Simulation summary

silicon-doped tetragonal-phase ZrO2 (P42/nmc), doping level 18.8% of cation sites, stress-free, Zr26Si6O64 SQS supercell, one configuration
functional: r2SCAN+rVV10
remark: the tetragonal cell is distorted, and is tetragonal only on average
effective coordination number of Si: 4.1
d_mean(Si), bond length: 1.678 angstrom
effective coordination number of Zr: 6.3
d_mean(Zr), bond length: 2.129 angstrom
effective coordination number of O: 2.4
d_mean(O), bond length: 1.961 angstrom